Computed values

* Fe3Al2Si3O12 (space group Ia-3d): r²SCAN net magnetic moment μ 0.20 μB per atom
* ReRh (space group No. 62): r²SCAN electrical resistivity of a square nanowire 8 nm wide at room temperature (r2SCAN) 22.5 micro-ohm cm
* Ta₂Co₃Al (space group No. 166): r²SCAN volumetric mass density 11.82 g cm⁻³, decomposition energy (negative if stable) 166 meV per atom, cohesive energy 5.85 eV/atom, D(EF) 0.80 per eV per atom
* Cr4O3(AsO4)2 (space group P-1): r²SCAN net magnetic moment μ 0.00 μB per atom
* Ba₃Pb₂TiO₉ (space group No. 164): HSE ΔHf -2.19 eV/atom
* Pb₂NbSe₂ (space group No. 160): r2SCAN+rVV10 net magnetic moment μ 0.00 μB per atom
* BeAl₂C₂ (space group No. 194): HSE06 with spin-orbit coupling difference between the direct and fundamental band gaps (HSE06+SOC) 1.70 eV, HSE06 energy gap without minus with spin-orbit interaction 0.00 eV
* Gd2GaAlO6 (space group P21/c), (010) surface, against: GaN: r²SCAN ionization potential (semilocal DFT) 6.96 eV, electron affinity (semilocal DFT) 1.97 eV
* (201̄)-oriented GdIn₂₃As₈Se₂₄ surface (space group No. 8): r2SCAN+rVV10 (remark: perhaps lowered by a distortion) γ_surf 0.58 J m⁻²
* CaNi2As2 (space group I4/mmm), (102) surface, no spin: r²SCAN γ_surf 0.81 J m⁻²
* CaLaN (space group No. 216): r2SCAN+rVV10 ΔHf -0.94 eV/atom
* AgZn₂GaTe₄ (space group No. 121): r²SCAN average volume per atom 29.6 Å³ per atom
* LaMgAlSiN4 (space group I-4): an estimate of Ce³⁺'s light (r2SCAN+U ΔSCF and a learned potential's force constants, scaled to measurement) estimated Eem (Ce³⁺, 5d→4f) 2.43 eV
* Ag₄Ru₄O₁₃ (space group No. 13), compare: elements: LDA DFT-LDA atomic volume 11.58 Å³ per atom, E_f (LDA) -0.873 eV/atom, maximum atomic moment m_max within the LDA 0.00 μ_B
* CuAlBPN₄ (space group No. 82): r²SCAN net magnetic moment μ 0.00 μB per atom
* Ba2NiF6 (space group P-3m1): r2SCAN+U+rVV10 (remark: the magnetic order is undecided) largest site-resolved magnetic moment 1.74 μ_B, saturation magnetic polarisation Js 0.00 T, min(E_non-FM) − EFM 0.0 meV per magnetic atom [measured: Ba2NiF6 (tetragonal, I4/mmm): ordered moment = 1.9 μB (for Ni, 4.2 K)]
* YCoNi₄ (space group No. 65): r²SCAN average volume per atom 13.4 Å³ per atom
* Ir3O6(O2) (space group P21/c), (100) surface: r²SCAN (remark: on (100), next to O) final-state energy for H₂O dissociation onto adjacent sites (r2SCAN) -0.81 eV
* HgIn₄Se₃ (space group No. 31), interstitial H atom (Hᵢ): a hydrogen-like model (on r2SCAN+rVV10's band mass) (remark: a hydrogen-like estimate) deepest defect transition level, from the nearer of the VBM and CBM 0.02 eV, EA − EV 0.02 eV
* (111̄)-oriented Cs₂HgSnS₄ surface (space group No. 14): r2SCAN+rVV10 adsorption energy of H₂O calculated with this run's functional -0.69 eV
* Hf₂GeO₆ (space group No. 15): r²SCAN shear modulus 77 GPa, elastic modulus (E) 207 GPa
* PdPt₃Sn₄ (space group No. 164): r²SCAN volumetric mass density 11.95 g cm⁻³, decomposition energy (negative if stable) 0 meV per atom, cohesive energy 4.85 eV/atom, D(EF) 0.37 per eV per atom
* NaLiZnGa₂Te₅ (space group No. 19): r2SCAN+rVV10 weighted surface energy of the Wulff shape 0.40 J m⁻², dominant facet family's share of the equilibrium crystal shape (ECS) area 36 %, Wulff shape flatness 1.1, elongation of the equilibrium morphology 1.09, sphericity of the Wulff shape 0.94, formation energy of a 5-nanometer particle -0.555 eV/atom
* CaYScHfO₆ (space group No. 7): HSE net magnetic moment μ 0.00 μB per atom